| Formula | Space group | System | Method | Remark | Result |
|---|---|---|---|---|---|
| trigonal Sr₂PtIn₆ (101̄0) surface | P3̄m1, No. 164 | 22.8 Å thick layer | HSEsol | - | work function 3.17 eV |
| tetragonal Sr₄Zn | I4/mmm, No. 139 | Ga_Zn, 1 in every 5 substituted | DFT (PBEsol) | - | density of states within about 0.4 eV of the Fermi level 1.081 states/eV per atom |
| Y2RhGa3 | P63/mmc | (10-10) surface, 4.7 Å film | PBEsol+DMFT | - | largest lasting moment of a d shell in the paramagnet 0.079 μB; largest instantaneous moment of a d shell 1.212 μB; mass enhancement of the quasiparticles 1.026 |
| orthorhombic Sc₂HfPd₃Ge₃ (010) surface | Amm2, No. 38 | 17.4 Å thick layer | vdW-DF3-opt2 | - | density of states within about 0.2 eV of the Fermi level 0.613 states/eV per atom |
| tetragonal ordered Mg₀.₅Zn₀.₅Se | I4̄2d, No. 122 | - | DFT (PBEsol) | - | volume 24.2 Å³ per atom |
| monoclinic PtSn₂V₂Se₁₀ | Cm, No. 8 | two-dimensional (2D) nanosheet, 1 monolayer | hybrid DFT (HSE06) | not the ground state | net moment 0.20 μB per atom |
| 3R-AgInO₂ | - | Re_In, 1 in every 7 substituted | r2SCAN+D3(BJ) | - | substitution energy 2.06 eV |
| ZrTi2MoZn2 | Cmmm | - | SevenNet-0 (machine-learned potential) | - | transverse speed of sound in a polycrystal 1.403 km/s; elastic Debye temperature 186.0 K |
| YFe3Ni2 | P6/mmm | neutral Y-on-Fe antisite, 36-atom cell | DFT (PBEsol) | - | density of states within about 0.4 eV of the Fermi level 1.113 states/eV per atom; spin polarisation near the Fermi level -32.40 %; net spin moment of the cell 37.88 μB; largest spin moment on one atom 2.253 μB |
| orthorhombic W₃Ti₅Si₈ | Pmm2, No. 25 | neutral Va_Si (site 3 of 4), 32-atom supercell | DFT (r2SCAN) | - | density of states within about 0.4 eV of the Fermi level 0.571 states/eV per atom |
| tetragonal Mg₃RhAg₂ | P4/mmm, No. 123 | Au_Mg (13-fold site), 1 in every 12 substituted | DFT (PBEsol) | - | substitution energy 0.65 eV |
| monoclinic Sc₅SiS₅ | C2/m, No. 12 | - | DFT (PBEsol) | without LO-TO splitting | top optical phonon 391 cm⁻¹ |
| tetragonal SrPt₂GaGe | P4/nmm, No. 129 | - | optB88-vdW | - | density of states within about 0.4 eV of the Fermi level 0.541 states/eV per atom |
| Ir₄Al | - | (100) thin film, approximately 9 Å thick, {310} in cubic notation | DFT (LDA) | - | density of states within about 0.2 eV of the Fermi level 0.919 states/eV per atom |
| monoclinic CaSnZnCdO₄ | Pm, No. 6 | - | DFT (r2SCAN) | - | volume 16.4 Å³ per atom |
| orthorhombic Ti₆WIr₅ | Cmmm, No. 65 | neutral Va_Ir (site 1 of 3), relative to the pure elements, supercell of 36 atoms | PET-OMat-S (machine-learned potential) | - | defect formation energy 2.10 eV |
| trigonal Nb₃Mn₈In | P3m1, No. 156 | W_Nb (next to 1 In, 12 Mn and 3 Nb), 1 in every 9 substituted | DFT (r2SCAN) | doubtful | density of states within about 0.4 eV of the Fermi level 0.931 states/eV per atom; spin polarisation near the Fermi level 17.92 %; net spin moment of the cell 24.39 μB; largest spin moment on one atom 2.337 μB |
| orthorhombic MoFe₂B₄ (001) surface | Immm, No. 71 | 6.3 Å thick layer | PET-OMat-S (machine-learned potential) | - | surface energy 2.40 J/m² |
| orthorhombic Cs₂MnSe₂ | Ibam, No. 72 | neutral Va_Mn, relative to the pure elements, supercell of 30 atoms | DFT (PBEsol) | not the ground state | defect formation energy 0.92 eV |
| La₂Al₂Se | - | (112̄0) thin film, film thickness ~9 Å, plane indexed on the ordered lattice, Lu replacing the outermost La atoms | DFT (PBEsol) | - | work function 4.00 eV |
| rhombohedral LaBiO₃ | R3̄, No. 148 | neutral Va_Bi, 30-atom supercell | HSE12 | doubtful | computed widest gap near the Fermi level 1.804 eV |
| orthorhombic HfZr₂TiSi₈ | Amm2, No. 38 | - | PET-OMAD-S (machine-learned potential) | - | energy of formation -0.71 eV per atom |
| monoclinic AlNbO₄ | C2/c, No. 15 | - | r2SCAN+rVV10 | - | volume 9.4 Å³ per atom |
| MAX-phase Nb₂GaC | - | Mg_Nb, 1 in every 16 substituted | DFT (r2SCAN) | - | lattice constant a 3.134 Å; lattice constant c 13.62 Å; mean distance from the doped site to its 3 nearest neighbours 2.247 Å; change in volume per atom 0.210 % |